When TiMoGa [I4/mmm, tetragonal] is calculated with r2SCAN, the N_3d(EF) of Ti in states/(eV·Ti atom) is 0.87, the N_4d(EF) of Mo in states/(eV·Mo atom) is 0.43, the N_4s(EF) of Ga in states/(eV·Ga atom) is 0.011 and the N_4p(EF) of Ga in states/(eV·Ga atom) is 0.17.
We ran r2SCAN on BaLa5In6 [P2/m, monoclinic] and found that its N_5d(EF) of Ba in states/(eV·Ba atom) is 0.59, its N_5d(EF) of La in states/(eV·La atom) is 0.96, its N_4f(EF) of La in states/(eV·La atom) is 0.082, its N_5s(EF) of In in states/(eV·In atom) is 0.035 and its N_5p(EF) of In in states/(eV·In atom) is 0.35.
When CaLaPd2Cu2 [P-3m1, trigonal] is calculated with r2SCAN, the N_3d(EF) of Ca in states/(eV·Ca atom) is 0.21, the N_5d(EF) of La in states/(eV·La atom) is 0.49, the N_4f(EF) of La in states/(eV·La atom) is 0.053, the N_4d(EF) of Pd in states/(eV·Pd atom) is 0.10 and the N_3d(EF) of Cu in states/(eV·Cu atom) is 0.083.
When TmZn3 [Pnma, orthorhombic] is calculated with r2SCAN, the N_5d(EF) of Tm in states/(eV·Tm atom) is 0.91 and the N_3d(EF) of Zn in states/(eV·Zn atom) is 0.010.
When Sr8IrPd2 [C2/m] is calculated with r²SCAN+rVV10, the N_4d(EF) of Sr in states/(eV·Sr atom) is 0.49, the N_5d(EF) of Ir in states/(eV·Ir atom) is 0.14 and the N_4d(EF) of Pd in states/(eV·Pd atom) is 0.085.
When BaCa2Ag [Cmcm, orthorhombic] is calculated with r2SCAN, the N_5d(EF) of Ba in states/(eV·Ba atom) is 1.20, the N_3d(EF) of Ca in states/(eV·Ca atom) is 0.61 and the N_4d(EF) of Ag in states/(eV·Ag atom) is 0.029.
When Y5Ni6In11 [Cmmm, orthorhombic] is calculated with r2SCAN, the N_4d(EF) of Y in states/(eV·Y atom) is 0.47, the N_3d(EF) of Ni in states/(eV·Ni atom) is 0.53, the N_5s(EF) of In in states/(eV·In atom) is 0.037 and the N_5p(EF) of In in states/(eV·In atom) is 0.23.
We ran r2SCAN on Pd4GeSe8 [R-3m] and found that its N_4d(EF) of Pd in states/(eV·Pd atom) is 0.40, its N_4s(EF) of Ge in states/(eV·Ge atom) is 0.15, its N_4p(EF) of Ge in states/(eV·Ge atom) is 0.26 and its N_4p(EF) of Se in states/(eV·Se atom) is 0.38.